CsVB2O6 (Cc) / hybrid DFT (HSE06) / computed lowest direct bandgap 4.14 eV
NbI5Cl6 (P-1) / hybrid DFT (HSE06) / computed lowest direct bandgap 2.03 eV